{"formula": "aqueous conversion of [Cu(C2H2O2S)(H2O)3] (square pyramidal, doublet, ligand bound by 1 carboxyl O and 1 thiol S) to [Cu(C2H2O2S)(H2O)2] (square planar, doublet, ligand bound by 1 carboxyl O and 1 thiol S)", "case": "balanced by liquid water; ligand, in any protonation state: thioglycolate", "xc": "PBE0-D3(BJ)/SMD//B3LYP-D4 with no outer waters", "remark": "not checked against measurements", "standard free energy change ΔG° at 25 °C [kJ mol⁻¹]": -3.0}
{"formula": "aqueous conversion of [La(C2H4O7P2)(H2O)5]⁻ (distorted dodecahedral, singlet, ligand bound by 3 phosphoryl O, protonated at alcohol O) to [La(C2H5O7P2)(OH)(H2O)6]⁻ (capped square antiprismatic, singlet, ligand bound by 2 phosphoryl O, protonated at alcohol O and phosphoryl O)", "case": "balanced by liquid water; ligand, in any protonation state: 1-hydroxyethane-1,1-diphosphonate", "xc": "PBE0-D3(BJ)/SMD//B3LYP-D4 with no outer waters", "remark": "not checked against measurements", "standard free energy change ΔG° at 25 °C [kJ mol⁻¹]": 24.2}
{"formula": "change from [ZrBr(OH)3(H2O)2] (distorted octahedron, spin multiplicity 1) to [ZrBr(OH)3(H2O)] (trigonal bipyramid, spin multiplicity 1) in aqueous medium", "case": "atom balance closed with H2O(liq)", "xc": "ωB97M-V/SMD//B3LYP-D4 with no outer waters", "remark": "not checked against measurements", "standard free energy change ΔG° at 25 °C [kJ mol⁻¹]": 27.6}
{"formula": "aqueous conversion of [Zn(C2HO4)(H2O)4]⁺ (octahedral, singlet, ligand bound by 2 carboxyl O, protonated at carboxyl O) to [Zn(C2HO4)(H2O)5]⁺ (octahedral, singlet, ligand bound by 1 carboxyl O, protonated at carboxyl O)", "case": "balanced by liquid water; ligand, in any protonation state: oxalate", "xc": "ωB97M-V/SMD//B3LYP-D4 with 12 explicit outer waters and a learned potential's vibrations", "remark": "not checked against measurements; unsure by about 10 kJ/mol", "standard free energy change ΔG° at 25 °C [kJ mol⁻¹]": 4.0}
{"formula": "aqueous conversion of [Bi(H2O)8]³⁺ (square antiprismatic, singlet) to [Bi(H2O)7]³⁺ (capped trigonal prismatic, singlet)", "case": "atom balance closed with H2O(liq)", "xc": "r2SCAN-D4/SMD//B3LYP-D4 with no outer waters", "remark": "not checked against measurements", "standard free energy change ΔG° at 25 °C [kJ mol⁻¹]": 18.5}
{"formula": "the aqueous conversion of [Ru(C4H3O6)(H2O)3] (octahedral, doublet, ligand bound by 1 alcohol O and 2 carboxyl O, protonated at alcohol O) to [Ru(C4H3O6)(H2O)4] (octahedral, doublet, ligand bound by 1 alcohol O and 1 carboxyl O, protonated at alcohol O)", "case": "balanced by liquid water; ligand, in any protonation state: L-tartrate", "xc": "LC-ωPBE-D3(BJ)/SMD//B3LYP-D4 with no outer waters", "remark": "not checked against measurements", "standard free energy change ΔG° at 25 °C [kJ mol⁻¹]": 33.3}
{"formula": "the aqueous conversion of [Ga(C2H8N2)(OH)(H2O)3]²⁺ (octahedral, singlet, ligand bound by 2 amine N) to [Ga(C2H8N2)(OH)(H2O)2]²⁺ (trigonal bipyramidal, singlet, ligand bound by 2 amine N)", "case": "balanced by liquid water; ligand, in any protonation state: ethylenediamine", "xc": "ωB97M-V/SMD//B3LYP-D4 with no outer waters", "remark": "not checked against measurements", "standard free energy change ΔG° at 25 °C [kJ mol⁻¹]": 13.7}
{"formula": "the aqueous conversion of [In(C2H4N4)(OH)(H2O)4]²⁺ (octahedral, singlet, ligand bound by 1 ring N, protonated at ring N) to [In(C2H4N4)(OH)(H2O)5]²⁺ (pentagonal bipyramidal, singlet, ligand bound by 1 ring N, protonated at ring N)", "case": "balanced by liquid water; ligand, in any protonation state: 3-amino-1,2,4-triazole", "xc": "ωB97M-V/SMD//B3LYP-D4 with no outer waters", "remark": "not checked against measurements", "standard free energy change ΔG° at 25 °C [kJ mol⁻¹]": 26.7}
{"formula": "aqueous conversion of [Sn(HPO4)(OH)4(H2O)]²⁻ (octahedral, singlet, ligand bound by 1 phosphoryl O, protonated at phosphoryl O) to [Sn(HPO4)(OH)4]²⁻ (octahedral, singlet, ligand bound by 2 phosphoryl O, protonated at phosphoryl O)", "case": "balanced by liquid water; ligand, in any protonation state: phosphate", "xc": "r2SCAN-D4/SMD//B3LYP-D4 with no outer waters", "remark": "not checked against measurements", "standard free energy change ΔG° at 25 °C [kJ mol⁻¹]": 11.1}
{"formula": "aqueous conversion of [Ba(C2O4)(H2O)8] (capped square antiprismatic, singlet, ligand bound by 1 carboxyl O) to [Ba(C2O4)(H2O)5] (capped trigonal prismatic, singlet, ligand bound by 2 carboxyl O)", "case": "balanced by liquid water; ligand, in any protonation state: oxalate", "xc": "ωB97M-V/SMD//B3LYP-D4 with 12 explicit outer waters and a learned potential's vibrations", "remark": "not checked against measurements; unsure by about 10 kJ/mol", "standard free energy change ΔG° at 25 °C [kJ mol⁻¹]": 34.0}
{"formula": "aqueous conversion of [Co(C6H4NO2)(H2O)4]⁺ (octahedral, quartet, ligand bound by 1 carboxyl O and 1 ring N) to [Co(C6H4NO2)(H2O)3]⁺ (trigonal bipyramidal, quartet, ligand bound by 1 carboxyl O and 1 ring N)", "case": "balanced by liquid water; ligand, in any protonation state: picolinate", "xc": "ωB97M-V/SMD//B3LYP-D4 with no outer waters", "remark": "not checked against measurements", "standard free energy change ΔG° at 25 °C [kJ mol⁻¹]": 19.1}
{"formula": "aqueous conversion of [Cu(C3H5NO2S)(H2O)]⁻ (distorted T-shaped, singlet, ligand bound by 1 amine N and 1 thiol S) to [Cu(C3H6NO2S)(OH)]⁻ (linear, singlet, ligand bound by 1 thiol S, protonated at amine N)", "case": "balanced by liquid water; ligand, in any protonation state: L-cysteinate", "xc": "LC-ωPBE-D3(BJ)/SMD//B3LYP-D4 with no outer waters", "remark": "not checked against measurements", "standard free energy change ΔG° at 25 °C [kJ mol⁻¹]": -2.2}
{"formula": "aqueous conversion of [Ru(OH)4(H2O)2] (octahedral, triplet) to [Ru(OH)4(H2O)] (trigonal bipyramidal, singlet)", "case": "atom balance closed with H2O(liq)", "xc": "r2SCAN-D4/SMD//B3LYP-D4 with no outer waters", "remark": "not checked against measurements", "standard free energy change ΔG° at 25 °C [kJ mol⁻¹]": 13.5}
{"formula": "aqueous conversion of [In(C10H12N2O8)(H2O)2]⁻ (dodecahedral, singlet, ligand bound by 2 amine N and 4 carboxyl O) to [In(C10H12N2O8)]⁻ (octahedral, singlet, ligand bound by 2 amine N and 4 carboxyl O)", "case": "balanced by liquid water; ligand, in any protonation state: ethylenediaminetetraacetate", "xc": "r2SCAN-D4/SMD//B3LYP-D4 with no outer waters", "remark": "not checked against measurements", "standard free energy change ΔG° at 25 °C [kJ mol⁻¹]": 0.2}
{"formula": "aqueous conversion of [SnF3(H2O)3]⁺ (octahedral, singlet) to [SnF3(H2O)4]⁺ (pentagonal bipyramidal, singlet)", "case": "atom balance closed with H2O(liq)", "xc": "r2SCAN-D4/SMD//B3LYP-D4 with no outer waters", "remark": "not checked against measurements", "standard free energy change ΔG° at 25 °C [kJ mol⁻¹]": 19.1}
{"formula": "aqueous conversion of [Zr(C3H2O4)2(H2O)4] (square antiprismatic, singlet, ligand bound by 4 carboxyl O) to [Zr(C3H2O4)(C3H3O4)(OH)(H2O)3] (pentagonal bipyramidal, singlet, ligand bound by 3 carboxyl O, protonated at carboxyl O)", "case": "balanced by liquid water; ligand, in any protonation state: malonate", "xc": "PBE0-D3(BJ)/SMD//B3LYP-D4 with no outer waters", "remark": "not checked against measurements", "standard free energy change ΔG° at 25 °C [kJ mol⁻¹]": 4.7}
{"formula": "aqueous conversion of [Zn(NH3)(OH)(H2O)4]⁺ (octahedral, singlet) to [Zn(NH3)(OH)(H2O)2]⁺ (tetrahedral, singlet)", "case": "atom balance closed with H2O(liq)", "xc": "ωB97M-V/SMD//B3LYP-D4 with 12 explicit outer waters and a learned potential's vibrations", "remark": "not checked against measurements; unsure by about 10 kJ/mol", "standard free energy change ΔG° at 25 °C [kJ mol⁻¹]": 16.0}
{"formula": "the aqueous conversion of [TiO(NO3)(OH)(H2O)3] (octahedral, singlet, ligand bound by 1 O) to [Ti(NO3)(OH)3(H2O)2] (octahedral, singlet, ligand bound by 1 O)", "case": "balanced by liquid water; ligand, in any protonation state: nitrate", "xc": "ωB97M-V/SMD//B3LYP-D4 with 12 explicit outer waters and a learned potential's vibrations", "remark": "not checked against measurements; unsure by about 10 kJ/mol", "standard free energy change ΔG° at 25 °C [kJ mol⁻¹]": 4.0}
{"formula": "aqueous conversion of [Ni(HPO4)(H2O)5] (octahedral, triplet, ligand bound by 1 phosphoryl O, protonated at phosphoryl O) to [Ni(HPO4)(H2O)4] (octahedral, triplet, ligand bound by 2 phosphoryl O, protonated at phosphoryl O)", "case": "balanced by liquid water; ligand, in any protonation state: phosphate", "xc": "r2SCAN-D4/SMD//B3LYP-D4 with no outer waters", "remark": "not checked against measurements", "standard free energy change ΔG° at 25 °C [kJ mol⁻¹]": 17.9}
{"formula": "the aqueous conversion of [Zn(C2H7O7P2)(H2O)4]⁺ (octahedral, singlet, ligand bound by 2 phosphoryl O, protonated at alcohol O and phosphoryl O ×3) to [Zn(C2H7O7P2)(H2O)4]⁺ (octahedral, singlet, ligand bound by 1 alcohol OH and 1 phosphoryl O, protonated at coordinated alcohol O and phosphoryl O ×3)", "case": "ligand, in any protonation state: 1-hydroxyethane-1,1-diphosphonate", "xc": "ωB97M-V/SMD//B3LYP-D4 with no outer waters", "remark": "not checked against measurements", "standard free energy change ΔG° at 25 °C [kJ mol⁻¹]": 0.1}
{"formula": "aqueous conversion of [Co(CH3S)(H2O)5]⁺ (octahedral, quartet, ligand bound by 1 thiol S) to [Co(CH3S)(H2O)4]⁺ (trigonal bipyramidal, quartet, ligand bound by 1 thiol S)", "case": "balanced by liquid water; ligand, in any protonation state: methanethiolate", "xc": "r2SCAN-D4/SMD//B3LYP-D4 with no outer waters", "remark": "not checked against measurements", "standard free energy change ΔG° at 25 °C [kJ mol⁻¹]": 2.3}
{"formula": "aqueous conversion of [VO(C2O4)(OH)(H2O)2] (distorted octahedral, singlet, ligand bound by 2 carboxyl O) to [VO2(C2HO4)(H2O)2] (octahedral, singlet, ligand bound by 2 carboxyl O, protonated at carboxyl O)", "case": "balanced by liquid water; ligand, in any protonation state: oxalate", "xc": "LC-ωPBE-D3(BJ)/SMD//B3LYP-D4 with no outer waters", "remark": "not checked against measurements", "standard free energy change ΔG° at 25 °C [kJ mol⁻¹]": 8.3}
{"formula": "the aqueous conversion of [Ge(OH)5]⁻ (trigonal bipyramidal, singlet) to [GeO(OH)3]⁻ (tetrahedral, singlet)", "case": "balanced by liquid water", "xc": "ωB97M-V/SMD//B3LYP-D4 with no outer waters", "remark": "not checked against measurements", "standard free energy change ΔG° at 25 °C [kJ mol⁻¹]": 12.7}
{"formula": "the aqueous conversion of [ZrCl(OH)(H2O)6]²⁺ (dodecahedral, singlet) to [ZrCl(OH)(H2O)5]²⁺ (pentagonal bipyramidal, singlet)", "case": "balanced by liquid water", "xc": "ωB97M-V/SMD//B3LYP-D4 with 12 explicit outer waters and a learned potential's vibrations", "remark": "not checked against measurements; unsure by about 10 kJ/mol", "standard free energy change ΔG° at 25 °C [kJ mol⁻¹]": 33.0}